{"compound": "Ca5InSi2", "space_group": "Fmmm", "system": "neutral Ca vacancy (7-fold site), 32-atom host supercell, chemical potentials taken from the elemental phases", "method": "DFT-PBEsol", "formation enthalpy [eV]": 2.37}
{"compound": "Ti6PdSn", "space_group": "Pm-3", "system": "neutral Ti-on-Sn antisite, 32-atom cell, from the pure elements", "method": "DFT-PBEsol", "formation enthalpy [eV]": 1.74}
{"compound": "Ru3CoAl4", "space_group": "P4/mmm", "system": "neutral Ru vacancy (8-fold site), 32-atom cell, from the pure elements", "method": "DFT-HSE06", "remark": "doubtful: it includes the strain energy of another functional's geometry", "formation enthalpy [eV]": 1.47}
{"compound": "SrIrCuZn", "space_group": "R3m", "system": "neutral Sr vacancy, 32-atom host supercell, chemical potentials taken from the elemental phases", "method": "r2SCAN+SOC", "remark": "doubtful: it includes the strain energy of another functional's geometry", "formation enthalpy [eV]": 3.22}
{"compound": "CuGeAsSe", "space_group": "R3m", "system": "neutral Se interstitial, 28-atom host supercell, chemical potentials taken from the elemental phases", "method": "DFT (LDA)", "remark": "doubtful: it includes the strain energy of another functional's geometry", "formation enthalpy [eV]": 1.51}
{"compound": "Au8Al", "space_group": "C2/m", "system": "neutral Au vacancy (site 3 of 3), 27-atom supercell, Au-rich conditions", "method": "DFT-PBEsol", "formation enthalpy [eV]": 0.41}
{"compound": "Mg2RhIn3", "space_group": "Pmma", "system": "neutral H interstitial, 24-atom cell, from the pure elements", "method": "DFT-HSE06", "remark": "doubtful: it includes the strain energy of another functional's geometry", "formation enthalpy [eV]": 1.19}
{"compound": "ordered GaTe0.375Se0.5S0.125", "space_group": "Pm", "system": "neutral Te vacancy (site 1 of 3), 32-atom host supercell, chemical potentials taken from the elemental phases", "method": "HSE06+D3(BJ)", "remark": "doubtful: it includes the strain energy of another functional's geometry", "formation enthalpy [eV]": 2.87}
{"compound": "Li2CaGe", "space_group": "Fm-3m", "system": "neutral Li vacancy, 64-atom host supercell, chemical potentials taken from the elemental phases", "method": "optB86b-vdW", "remark": "doubtful: it includes the strain energy of another functional's geometry", "formation enthalpy [eV]": -0.33}
{"compound": "Sr2TiRuO6", "space_group": "Fm-3m", "system": "neutral Ru vacancy, 40-atom cell, from the pure elements", "method": "r2SCAN+D3(BJ)-ATM", "remark": "doubtful: it includes the strain energy of another functional's geometry", "formation enthalpy [eV]": 5.62}
{"compound": "WSi2C3", "space_group": "P3m1", "system": "neutral H interstitial defect, 24-atom host supercell, chemical potentials taken from the elemental phases", "method": "DFT-HSE06", "remark": "doubtful: it includes the strain energy of another functional's geometry", "formation enthalpy [eV]": -0.03}
{"compound": "Mg2Rh5CoB2", "space_group": "P4/mbm", "system": "neutral B antisite on the Rh site (14-fold site), 40-atom host supercell, chemical potentials taken from the elemental phases", "method": "DFT-PBEsol", "formation enthalpy [eV]": 1.95}